DFT results

compound, symmetry, case, functional, remark, result
O4PTl3, P63, "substitutional Pb on the Tl site, x_Pb = 5.56%", HSE06, -, calculated largest Eg near the Fermi energy 3.429 eV; calculated highest occupied to lowest unoccupied eigenvalue gap 0.000 eV
Nb-Mo compound Nb6Mo, C2/m, "(100) surface plane, 5.1-Å-thick slab", SOGGA, -, workfunction 4.05 eV
AsFLaRh, P4/nmm, -, AM05, -, calculated VBM–CBM gap 0.00 eV
V5Mo, P-3m1, "Nb substituting for V (site 1 of 3), 1 in 30", HSEsol, doubtful: it relaxed to a cell whose proportions differ from the given one's by over 8%, density of states within about 0.4 eV of the Fermi energy 0.881 states/eV per atom